[r²SCAN] trigonal S7 V4 in P3̄, element: S: average screening-induced shift of the sulfur 2p3/2 level = -0.32 eV